Formula  Space group  Case  Method  Remark  Height of O above the film's highest atom [Å]  Shortest distance from adsorbed O to Nb [Å]
NbP  I41md  free-standing 0.67 nm thick (100) film, 4 atomic layers, with 2.6 O atoms/nm² adsorbed in an ordered layer on the top face  r2SCAN  magnetic here, unlike the bulk, perhaps spuriously  0.86  2.08